First-principles data

| compound | space group | system | theory | result |
|---|---|---|---|---|
| Mg3Zn2O5 | C2/m | -0.8% biaxial strain in the (001) plane | PET-OMAD-S (machine-learned potential) | strain energy 1.328 meV per atom; mean in-plane stress σ_∥ (positive = tensile) -2.763 GPa |
| ZrTiGe2S8 | Immm | - | r²SCAN | D(E) averaged from about 0.4 eV below to about 0.4 eV above E_F 0.157 states/eV per atom |
| MnFe₅ | P-3m1, no. 164 | under biaxial strain of +1.5% in the (0001) plane, other dimensions fixed | r²SCAN | magnetic moment per atom 2.68 Bohr magnetons per atom |
| Pt₄GeV | P-6m2, no. 187 | - | r²SCAN | spin polarization around the Fermi energy 49.48 %; max. atomic spin moment m_s 1.637 μB |
| HfSi₂O₆ | C222, no. 21 | under +1.5% shear between [001] and [100] | GGA-PBE | strain energy 0.236 meV per atom; shear stress component 0.291 GPa |
| SnO | - | sheet, +2% uniaxial strain along the shortest lattice vector | PBE+D3(BJ) | IP 5.41 eV |
| 19H-SiC | P3m1, no. 156 | +1.5% uniaxial strain parallel to [0001] | Tersoff (force field) | strain energy 3.863 meV per atom; uniaxial stress (tension positive) 8.111 GPa |
| In₃GaSe₂S₂ | P3m1, no. 156 | - | PBE+D3(BJ) | E_f -0.53 eV per atom |